DFT results

Mn2Al9 (space group No. 14) by DFT-r2SCAN → volume 15 Å³ per atom